Computed values

Within r2SCAN+rVV10, a (100) slab of Cs2SrPb2Se4 in C2/m, monoclinic (t_film = 8.3 Å) (remark: doubtful: it includes the strain energy of another functional's geometry) is found to have a γ_surf of 0.2 J/m².
A (10-11) slab of Ir3Zn2 in R-3m, rhombohedral (t_film = 7.1 Å) was studied in optB88-vdW (remark: doubtful: it includes the strain energy of another functional's geometry), where its γ_surf equals 2.3 J/m².
A (11-20) slab of BaNiCu2 in R-3m, rhombohedral (t_film = 4.2 Å) was studied in BLYP (remark: doubtful: it includes the strain energy of another functional's geometry), where its γ_surf equals 0.8 J/m².
The (001) surface of Pb4S3Se in Pmmn (16.8 Å film) was studied in HSE06, where its γ_surf equals 0.3 J/m².
The (101) surface of HfV2Ga4 in I4/mmm (4.0 Å film) was studied in HSEsol (remark: doubtful: it includes the strain energy of another functional's geometry), where its γ_surf equals 1.8 J/m².
A (100) slab of BaMgY2O5 in Immm, orthorhombic (t_film = 3.8 Å) was studied in HSE12 (remark: doubtful: it includes the strain energy of another functional's geometry), where its γ_surf equals 1.1 J/m².
Within MS1, a (110) slab of MgBeSe2 in I-42d, tetragonal (t_film = 8.0 Å) (remark: doubtful: it includes the strain energy of another functional's geometry) is found to have a γ_surf of 0.5 J/m².
Within WC, the (100) surface of Y2Rh2Au in P4/mbm (7.1 Å film) (remark: doubtful: it includes the strain energy of another functional's geometry) is found to have a γ_surf of 1.6 J/m².
The (11-20) surface of RuCo3 in P-6m2 (7.7 Å film) was studied in r2SCAN (remark: doubtful: it includes the strain energy of another functional's geometry), where its γ_surf equals 2.4 J/m².
A (11-20) slab of SnGe4Se4Te in R3m, rhombohedral (t_film = 8.0 Å) was studied in PBEsol, where its γ_surf equals 0.3 J/m².
Within PET-OMat-S (machine-learned potential), a (001) slab of Pt2Cu in Cmcm, orthorhombic (t_film = 7.7 Å) is found to have a γ_surf of 1.9 J/m².
Within PET-MAD-S 1.6 (machine-learned potential), a (11-20) slab of HfTi3As2P2 in P3m1, trigonal (t_film = 7.1 Å) is found to have a γ_surf of 1.7 J/m².
Within PBEsol, the (100) surface of Pt2Ni in I4/mmm (6.8 Å film) is found to have a γ_surf of 2.4 J/m².
Within HSE06, the (100) surface of RbNaSe in P4/nmm (9.6 Å film) is found to have a γ_surf of 0.3 J/m².
A (100) slab of Y2Sb in P4/nmm, tetragonal (t_film = 6.6 Å) was studied in r2SCAN, where its γ_surf equals 1.0 J/m².
Within PET-OMat-S (machine-learned potential), a (100) slab of LaFeIrSi2 in I-4m2, tetragonal (t_film = 12.2 Å) is found to have a γ_surf of 1.7 J/m².
Within PET-MAD-S 1.6+D3(BJ) (machine-learned potential), the (010) surface of FrZnI3 in Cmc21 (14.7 Å film) is found to have a γ_surf of 0.2 J/m².
Within r2SCAN, the (10-10) surface of MoPd3 in R-3m (7.9 Å film) is found to have a γ_surf of 2.0 J/m².
A (110) slab of Mg2NbIr in F-43m, cubic (t_film = 18.0 Å) was studied in PET-OMat-S (machine-learned potential), where its γ_surf equals 1.5 J/m².
A (110) slab of Ti5Mo3 in P4/mmm, tetragonal (t_film = 6.7 Å) was studied in PBEsol, where its γ_surf equals 2.3 J/m².
Within SevenNet-0 (machine-learned potential), a (110) slab of SrSc4Zn5 in P4/mmm, tetragonal (t_film = 4.8 Å) is found to have a γ_surf of 0.9 J/m².
A (110) slab of ordered In0.5Ga0.5Sb in Pmc21, orthorhombic (t_film = 11.6 Å) was studied in PBEsol (remark: doubtful: the k-mesh, or the interpolation on it, may be too coarse), where its γ_surf equals 0.4 J/m².
Within r2SCAN+SOC, a (11-20) slab of LaAu2AgAl2 in P-3m1, trigonal (t_film = 11.0 Å) (remark: doubtful: it includes the strain energy of another functional's geometry) is found to have a γ_surf of 1.1 J/m².
Within optB88-vdW, a (001) slab of Ta3Al in Cmcm, orthorhombic (t_film = 4.7 Å) (remark: doubtful: it includes the strain energy of another functional's geometry) is found to have a γ_surf of 2.3 J/m².
Within EAM (force field), a (001) slab of Ta2Al in I41/amd, tetragonal (t_film = 6.5 Å) is found to have a γ_surf of 1.1 J/m².
A (100) slab of Ti2Co3Al in Cmmm, orthorhombic (t_film = 6.2 Å) was studied in r2SCAN+rVV10 (remark: doubtful: it includes the strain energy of another functional's geometry), where its γ_surf equals 2.7 J/m².
The (11-20) surface of InGa3P3As in R3m (9.9 Å film) was studied in SevenNet-l3i5 (machine-learned potential), where its γ_surf equals 0.5 J/m².
A (110) slab of Cs5AgBr4 in I4/mmm, tetragonal (t_film = 14.5 Å) was studied in PET-OMat-S (machine-learned potential), where its γ_surf equals 0.1 J/m².
A (100) slab of ordered Ga0.8Al0.2Sb in I-4, tetragonal (t_film = 4.8 Å) was studied in PET-OMAD-S (machine-learned potential), where its γ_surf equals 0.8 J/m².
A (11-20) slab of Hf2PSe in R3m, rhombohedral (t_film = 5.4 Å) was studied in r2SCAN+rVV10 (remark: doubtful: it includes the strain energy of another functional's geometry), where its γ_surf equals 1.4 J/m².
The (110) surface of TaMoO4 in I41md (9.7 Å film) was studied in MS0 (remark: doubtful: it includes the strain energy of another functional's geometry), where its γ_surf equals 1.2 J/m².
A (010) slab of Pb4SnS3Se2 in Imm2, orthorhombic (t_film = 11.9 Å) was studied in PBEsol, where its γ_surf equals 0.2 J/m².